1. NaLiSrGeS4 [I-4, no. 82]: GGA-PBEsol (remark: doubtful: the cell and its end members may not have kept one structure) energy of mixing from Li2SrGeS4 and Na2SrGeS4 in the I-42m structure -5.557 meV/atom